Simulation summary

Task: estimate the r2SCAN+rVV10 result for In2V2Te5 (space group P63/mmc).
Answer: formation energy from the elements -0.35 eV per atom

Task: estimate the r2SCAN+rVV10 result for Cs2Ag2HgAs2 (space group C2/m) (no spin).
Answer: formation energy from the elements -0.33 eV per atom

Q: What does DFT (r2SCAN) give for Fe2Pd3Zn (space group Cmmm)?
A: The formation energy from the elements is -0.23 eV per atom.

Q: What does DFT (r2SCAN) give for CaGa5Si3 (space group P2_1/m)?
A: The formation energy from the elements is -0.18 eV per atom.